With HSE06, we obtain for monoclinic CdMgS3SeZn2 (space group #6) (remark: doubtful) a hole mass (harmonic mean over directions) of 0.643 m_e.

Calculations on monoclinic S2Se4Sn2Zr (space group #8) with HLE17 (remark: doubtful) yield a hole mass (harmonic mean over directions) of 0.532 m_e.

With r2SCAN+D3(BJ)-ATM, we obtain for orthorhombic Bi2O6Se (space group #68) (remark: doubtful) a hole mass (harmonic mean over directions) of 1.626 m_e.

Calculations on rhombohedral GeSb2Se4 (space group #160) with LAK yield a hole mass (harmonic mean over directions) of 0.748 m_e.

Calculations on hexagonal F14Sr4Zn3 (space group #189) with r2SCAN (remark: doubtful) yield a hole mass (harmonic mean over directions) of 5.854 m_e.

Calculations on K2Po (space group Fm-3m) with r2SCAN (remark: doubtful) yield a hole mass (harmonic mean over directions) of 2.275 m_e.

With HSE06, we obtain for orthorhombic BeCdSe2 (space group #31) (remark: doubtful) a hole mass (harmonic mean over directions) of 0.718 m_e.

Calculations on orthorhombic CrInS3 (space group #36) with r2SCAN yield a hole mass (harmonic mean over directions) of 0.665 m_e and a largest spin moment on one atom of 2.931 μB.